compound, symmetry, theory, computed band gap E_g [eV]
orthorhombic Al1 As3 Ga3 P1, "Amm2, No. 38", HSE06@PBE, 1.43